DFT results

1. Cs2NaNiCl6 (space group P-3m1): r²SCAN+U+rVV10 mean atomic volume 27.2 Å³/atom
2. tetragonal YMnFeGe₂ (space group I4̄m2, No. 119): HSE computed electronic band gap 0.00 eV
3. rhombohedral CmTlPo₂ (space group R3̄m, No. 166): r²SCAN+rVV10 electron effective mass m* 0.65 m₀
4. Ba3Rh2In4 (space group C2/m): r²SCAN plasma energy ħω_p 2.51 eV, root-mean-square Fermi velocity 3.25 ×10⁵ m/s, interconnect figure of merit ρλ 28.8 ×10⁻¹⁶ Ω m², minimum unscreened plasma frequency 1.88 eV, largest principal plasma frequency 2.99 eV, resistivity scaling figure of merit ρλ for the best axis 21.6 ×10⁻¹⁶ Ω m²